crystal & system & theory & remark & result \\
\hline
clean α-Al2O3(0001) & surface Al atom (bonded to H and 3 O; 0.7 Å above the adsorbate-free surface's top heavy atom) beside reacted SiH2I2 (split into SiH (on O), H (on Al) and 2 × I (on Al)), surface coverage 0.73 nm⁻² & HSE06 ΔSCF on r²SCAN+rVV10 geometries & its lab check passed, but had no case like this; other products may be lower & Al 2p3/2 chemical shift referenced to the substrate's own Al 2p3/2 line -0.92 eV \\
bare (10-10) face of AlN & surface Al atom (bonded to 3 N, and to F of the adsorbate; 0.1 Å above the adsorbate-free surface's top heavy atom; Al-N 1.88 to 1.92 Å, Al-adsorbate F 1.68 Å; one of 2 alike) beside reacted SF6 (split into F3S (on N) and 3 × F (on Al)), surface coverage 1.08 nm⁻² & PBEsol ΔSCF on r²SCAN+rVV10 geometries & its lab check passed, but had no case like this; other products may be lower & Al 2p3/2 chemical shift referenced to the substrate's own Al 2p3/2 line 0.79 eV \\
bare (110) face of RuAl & surface Al atom (bonded to 6 Ru and 3 Al, and to 2 C and Ru of the adsorbate; 0.1 Å below the adsorbate-free surface's top heavy atom) beside intact adsorbed tricarbonyl(1,3-cyclohexadiene)ruthenium, surface coverage 1.00 nm⁻² & r²SCAN ΔSCF on r²SCAN+rVV10 geometries & its lab check passed, but had no case like this & Al 2p3/2 chemical shift referenced to the substrate's own Al 2p3/2 line 0.78 eV; initial-state term of ΔE_B(Al 2p3/2) relative to the substrate line 0.77 eV; relaxation contribution to the Al 2p3/2 chemical shift with respect to the substrate peak 0.01 eV \\
bare (110) face of NiAl & surface Al atom (bonded to 8 Ni and 5 Al, and to N of the adsorbate; 2.0 Å below the adsorbate-free surface's top heavy atom) beside reacted NF3 (split into N (on Al and Ni) and 3 × F (on Al)), surface coverage 1.08 nm⁻² & r²SCAN ΔSCF on r²SCAN+rVV10 geometries & its lab check passed, but had no case like this; other products may be lower & Al 2p3/2 chemical shift referenced to the substrate's own Al 2p3/2 line 0.37 eV; initial-state term of ΔE_B(Al 2p3/2) relative to the substrate line 0.34 eV; relaxation contribution to the Al 2p3/2 chemical shift with respect to the substrate peak 0.03 eV \\
α-cristobalite SiO2(101) with 4.9 Si-CH3 per nm² & Al atom (bonded to 3 Cl, and to O of the surface) of intact adsorbed AlCl3, coverage 0.61 per nm² & PBEsol ΔSCF on r²SCAN+rVV10 geometries & not checked against measurements & Al 2p3/2 binding energy shift relative to Al bonded to 3 Cl in gas-phase AlCl3 -2.46 eV \\
amorphous InGaZnO4 with 6.9 OH per nm² & Al atom (in AlClHO; bonded to O and Cl, and to 2 O of the surface) of the adsorbed product of the step O-AlCl2* + H2O → O-AlCl(OH)* + HCl (earlier: AlCl3 monomer binds at O-H and loses Cl as HCl), coverage 0.86 per nm² & PBEsol ΔSCF on r²SCAN+rVV10 geometries & not checked against measurements; one small patch, and a learned potential made the glass; the surface is metastable, as it has a lower form; the product may have lower forms & Al 2p3/2 binding energy shift relative to Al bonded to 3 Cl in gas-phase AlCl3 -4.05 eV \\